[r2SCAN+rVV10] Cs2CeBr6 (Fm-3m), element: Cs: lowest frequency by r2SCAN with dispersion forces among the optical phonons at the zone's centre and the waves that double the cell = 23 cm⁻¹
[DFT-r2SCAN] LiTaS2 (P21/m): net moment = 0.00 μB per atom
[DFT-r2SCAN] ZnBr2O4 (I-42d) (remark: without LO-TO splitting): top optical phonon = 740 cm⁻¹
[DFT-r2SCAN] SnPb₂Sr (P4/mmm): width of the hyperbolic range of photon energy = 0.00 eV, chroma C* = 2, lightness L* = 93, redness a* = 0.00, yellowness b* = 1, least plasma energy over polarisations = 4.17 eV
[r2SCAN+D4] scandium oxide fluoride (Pmmn): net moment = 0.00 μB per atom
[DFT-r2SCAN] Zn₂LiBO₄ (Pmc2₁): density = 4.65 g/cm³, energy above competing phases = 23 meV/atom, cohesive energy = 4.84 eV/atom
[DD-r2SCANH with spin-orbit coupling] CaMg2As2 (P-3m1): theoretical band gap = 2.19 eV
[HSE06+D3] TlSbI₄ (P2₁): volume = 40.3 Å³ per atom